{"formula": "Mg2SSe", "sg": "P-4m2", "case": "+2.4% uniaxial strain along [001]", "xc": "DFT-HSE06", "calculated E_g [eV]": 3.79}
{"formula": "CoP₂RhSr", "sg": "I-4m2, #119", "xc": "DFT-HSE06", "calculated E_g [eV]": 0.00}